Simulation summary

InGaZnO4 (space group P2/m), Li on Zn's site next to Si on Ga's site, with its cations ordered, in its lowest form at each charge by DFT-HSE06 (remark: the supercell may bias an open shell's anisotropy; not checked against measurements) -> ΔEf (q = +1, EF = E_VBM) at a hydrostatic volume change ΔV/V0 = -1.5% -22 meV, ΔEf (q = +1, EF = E_VBM) at a hydrostatic volume change ΔV/V0 = +1.5% 8 meV, strain-induced shift in formation energy under -2% in-plane biaxial strain on (001), q = +1, EF = E_VBM -403 meV, strain-induced shift in formation energy under +2% in-plane biaxial strain on (001), q = +1, EF = E_VBM 345 meV, ΔEf (q = +1, EF = E_VBM) at -1% strain under uniaxial stress along [100] -27 meV, ΔEf (q = +1, EF = E_VBM) at +1% strain under uniaxial stress along [100] 24 meV
diamond cubic silicon (space group Fd-3m), O–N complex (O_i–N_Si), ground-state structure at each charge state q by DFT-HSE06 -> ΔEf (q = -1, EF = E_VBM) at a hydrostatic volume change ΔV/V0 = -1.5% -98 meV, ΔEf (q = -1, EF = E_VBM) at a hydrostatic volume change ΔV/V0 = +1.5% 89 meV, change in defect formation energy at -1% strain under uniaxial stress along [110] for charge state -1, most favorable orientation, Fermi level at the VBM -240 meV, change in defect formation energy at +1% strain under uniaxial stress along [110] for charge state -1, most favorable orientation, Fermi level at the VBM -139 meV
monoclinic hafnium oxide, interstitial Ir, ground-state structure at each charge state q by DFT-HSE06 (remark: not checked against measurements) -> ΔEf (q = +1, EF = E_VBM) at a hydrostatic volume change ΔV/V0 = -1.5% 220 meV, ΔEf (q = +1, EF = E_VBM) at a hydrostatic volume change ΔV/V0 = +1.5% -222 meV, strain-induced shift in formation energy under -2% in-plane biaxial strain on (001), q = +1, EF = E_VBM 532 meV, strain-induced shift in formation energy under +2% in-plane biaxial strain on (001), q = +1, EF = E_VBM -487 meV, ΔEf (q = +1, EF = E_VBM) at -1% strain under uniaxial stress along [100] 158 meV, ΔEf (q = +1, EF = E_VBM) at +1% strain under uniaxial stress along [100] -157 meV
θ-alumina, interstitial H, ground-state structure at each charge state q by DFT-HSE06 (remark: not checked against measurements) -> ΔEf (q = -1, EF = E_VBM) at a hydrostatic volume change ΔV/V0 = -1.5% 109 meV, ΔEf (q = -1, EF = E_VBM) at a hydrostatic volume change ΔV/V0 = +1.5% -104 meV, strain-induced shift in formation energy under -2% in-plane biaxial strain on (001), q = -1, EF = E_VBM 139 meV, strain-induced shift in formation energy under +2% in-plane biaxial strain on (001), q = -1, EF = E_VBM -111 meV, ΔEf (q = -1, EF = E_VBM) at -1% strain under uniaxial stress along [100] 52 meV, ΔEf (q = -1, EF = E_VBM) at +1% strain under uniaxial stress along [100] -45 meV